Simulation summary

Task: estimate the MS2 result for ordered Hf0.5Zr0.5Sb0.5As0.5 (space group P-3m1) (remark: doubtful: it includes the strain energy of another functional's geometry).
Answer: E − E(P-6m2 ordering) 1.190 meV/atom

Q: What does r2SCAN+D3(BJ)-ATM give for C12H8AgN5O3 (space group C2) (at 4 GPa)?
A: The electron effective mass m* is 1.80 m_e.

Task: estimate the PET-MAD-S 1.6 (machine-learned potential) result for Ba3Ca3CdAu4 (space group Cm).
Answer: lowest optical-branch frequency at the BZ center (negative for an imaginary mode) 38.54 cm⁻¹

Q: What does PBEsol give for BaPAs (space group P2_1/m)?
A: The heat of formation is -0.75 eV atom⁻¹.

Task: estimate the PBEsol result for V3Fe (space group Pm-3n).
Answer: N(E) within ~0.2 eV of EF 0.795 states/eV per atom, Voigt–Reuss–Hill shear modulus 103.2 GPa, Young's modulus (Voigt–Reuss–Hill average) 269.9 GPa, c11 426.5 GPa, c12 138.0 GPa and c44 82.22 GPa

Task: estimate the PBEsol result for Nb2PtAg3 (space group Pmm2).
Answer: N(E) within ~0.2 eV of EF 0.460 states/eV per atom

Task: estimate the r2SCAN result for Ti4O5 (space group I4/m) (biaxially strained by +2% in the (100) plane, cell otherwise fixed).
Answer: average nearest-neighbor distance 2.054 Å, shortest bond length from O to its first coordination sphere 2.018 Å and d_max from O to its first coordination shell 2.149 Å

Q: What does r2SCAN give for RhPdNi2Ge2 (space group P4mm) (+1.5% [100] uniaxial strain, lateral dimensions fixed)?
A: The average nearest-neighbor distance is 2.395 Å, the shortest bond length from Ge to its first coordination sphere is 2.367 Å and the d_max from Ge to its first coordination shell is 2.626 Å.

Measurements on Nb3Ag (phase not stated) find a band gap of 0 eV (a metal, no gap).
Q: What does HSEsol give for Nb3Ag (space group Pm-3n)?
A: The calculated band gap Eg is 0.00 eV.

Task: estimate the LDA result for PbCdSeTe (space group P-4m2) (with the lattice vectors of HgCdSeTe) (remark: doubtful: the gap is so narrow that the bands may be crossed or inverted).
Answer: calculated lowest direct band-gap energy E_dir 0.116 eV

Q: What does r2SCAN give for KRuBi2O6 (space group R3)?
A: The N(E) within ~0.2 eV of EF is 0.188 states/eV per atom, the spin polarization near the Fermi level is -62.18 % and the largest local magnetic moment (spin contribution) is 1.920 μ_B.

Task: estimate the HSE06 result for Cu3In2 (space group P-3m1).
Answer: N(E) within ~0.2 eV of EF 0.200 states/eV per atom

Q: What does PBEsol+DMFT give for Y3Co7Cu2 (space group R-3m)?
A: The long-time d-shell moment in the paramagnet (maximum over sites) is 0.602 μ_B, the highest instantaneous on-site magnetic moment of the d electrons is 1.540 μ_B and the quasiparticle mass renormalisation is 2.062.

Task: estimate the PBEsol result for Ta2SiC (space group P63/mmc).
Answer: N(E) within ~0.2 eV of EF 0.326 states/eV per atom

Task: estimate the HSE06 result for Mg5Zr3 (space group I4/mmm) (biaxially strained by -4.5% in the (001) plane).
Answer: N(E) within ~0.2 eV of EF 0.729 states/eV per atom, ΔE vs. the undeformed cell 32.38 meV/atom and mean in-plane stress σ∥ (positive = tensile) -5.611 GPa

Q: What does PET-OMat-S (machine-learned potential) give for SrAg2SnS3Se (space group P1) (-0.75% uniaxial strain along [010])?
A: The ΔE vs. the undeformed cell is 0.090 meV/atom and the axial stress under uniaxial loading (tensile positive) is -0.161 GPa.

Q: What does PBEsol+DMFT give for LiZnFeO3 (space group C2)?
A: The long-time d-shell moment in the paramagnet (maximum over sites) is 4.711 μ_B and the highest instantaneous on-site magnetic moment of the d electrons is 4.737 μ_B.

Q: What does optB88-vdW give for Ta4AuC2Bi (space group P-6m2)?
A: The N(E) within ~0.2 eV of EF is 0.356 states/eV per atom.

Task: estimate the PBEsol result for Pt5Cu3 (space group R-3m) (remark: doubtful).
Answer: N(E) within ~0.2 eV of EF 0.620 states/eV per atom

Task: estimate the r2SCAN result for Zr2InN (space group R3m).
Answer: volume 17.5 Å³/atom

Q: What does LDA give for Y5Sc3Bi6As2 (space group R-3m) (remark: doubtful: it includes the strain energy of another functional's geometry)?
A: The heat of formation is -0.98 eV atom⁻¹.

Q: What does r2SCAN give for Cs2RhF5 (space group P4/mmm)?
A: The heat of formation is -2.50 eV atom⁻¹.

Task: estimate the vdW-DF-cx result for Au2InSn (space group P4/mmm) (with the lattice vectors of Au2AgSn).
Answer: N(E) within ~0.2 eV of EF 0.368 states/eV per atom

Q: What does r2SCAN give for Zr2Ru3CoSi2Ge (space group Amm2)?
A: The volume is 15.0 Å³/atom.

Q: What does r2SCAN give for NbCo2Ag (space group P4/mmm) (P4/mmm configuration, 33% heteroatomic pairs)?
A: The 589 nm reflectivity is 61.06 %, the refractive index n (λ = 589 nm) is 3.349, the extinction coefficient κ (λ = 589 nm) is 3.935, the refractive index n (λ = 193 nm) is 1.328 and the extinction coefficient κ (λ = 193 nm) is 2.247.

Task: estimate the LDA result for In2ZrBr6 (space group P-31m) (under 3 GPa pressure).
Answer: calculated band gap Eg 1.00 eV

Q: What does Hartree-Fock give for Pb3HgSe4 (space group P1)?
A: The calculated lowest direct band-gap energy E_dir is 5.674 eV.

Q: What does PBEsol give for PtPdGeSi (space group Pm) (ε_[001] = +1%, uniaxial)?
A: The volume is 15.4 Å³/atom.

Task: estimate the HSE06 result for SrGaAlS4 (space group P4/nbm).
Answer: electron effective mass m* 0.39 m_e

Q: What does PBEsol give for ZrAl3-type Pd3In (space group I4/mmm) (+0.5% biaxial strain in the (001) plane)?
A: The volume is 15.7 Å³/atom.

Task: estimate the PBEsol result for Co3As (space group Pm-3n).
Answer: heat of formation 0.07 eV atom⁻¹

Q: What does HSE06 give for Na2MgH4 (space group I4/mmm)?
A: The lowest optical-branch frequency at the BZ center (negative for an imaginary mode) is 97.74 cm⁻¹.